First-principles data

DFT (r2SCAN) predicts that Cu3PdTi8 (space group No. 123) has an imaginary part of the dielectric constant due to interband transitions at 3 eV of 11 and an imaginary part of the dielectric constant due to interband transitions at 5 eV of 7.4. DFT (r2SCAN) predicts that Sn2NiFeNb2 (space group No. 122) has a Bader volume averaged over Nb sites of 15.8 Å³, a Bader volume averaged over Fe sites of 15.3 Å³, a Bader volume averaged over Ni sites of 15.8 Å³ and a Bader volume averaged over Sn sites of 21.4 Å³. DFT (r2SCAN) predicts that In2Ni9Zr (space group No. 166) has a volume per atom of 12.9 Å³ per atom. DFT (r2SCAN) gives Zn3Sr2Ba (space group No. 123) (remark: metallic, and in good metals electrons carry most of the heat) a Pugh's ratio B/G of 1.50, a longitudinal acoustic velocity of 3.29 km s⁻¹, a S-wave velocity VS of 1.96 km s⁻¹, a Debye sound velocity vD of 2.17 km s⁻¹, a Debye characteristic temperature of 206 K and a κph,min of 0.41 W/(m·K).